| Formula | Symmetry | Case | Method | V/N [Å^3/atom] |
|---|---|---|---|---|
| TiSiN2O | #4 | - | r2SCAN | 14.1 |
| MgB2TiO6 | #148 | (11-20) biaxial strain, ε = +0.8% | SevenNet-0 (machine-learned potential) | 9.5 |